First-principles data

## monoclinic MnAl2I6Cl2 in C2/m
HSE06 results
calculated minimum vertical gap between the valence and conduction bands: 3.96 eV
calculated fundamental gap including spin–orbit effects: 3.82 eV

## orthorhombic perovskite barium zirconium sulfide
r²SCAN+rVV10 results
energy separation ΔE to the next valence band: 0.00 eV

## rhombohedral Sb3Te in R-3m
r²SCAN+rVV10 results
B0: 60 GPa

## tetragonal Pd12CuIn3 in P4/mmm
r²SCAN results
D(EF): 0.67 per eV per atom

## orthorhombic NiPS in Pbcn
r²SCAN+rVV10 results
electric field gradient (EFG) Vzz at sulfur nuclei: 12.6 ×10²¹ V/m²
(Vxx − Vyy)/Vzz at the S site: 0.72
S quadrupolar coupling magnitude: 21.2 MHz
highest S NQR frequency: 11.5 MHz

## monoclinic Ti2Ta4C3As3 in C2/c
r²SCAN results
atomic volume: 13.8 Å^3/atom

## V5O12 in P1
HSE06 results
largest sphere-integrated V moment magnitude: 0.68 Bohr magnetons
largest sphere-integrated O moment magnitude: 0.10 Bohr magnetons

## orthorhombic BaAg2BiF8 in Pmn21
HSE06 results
calculated VBM–CBM gap: 0.00 eV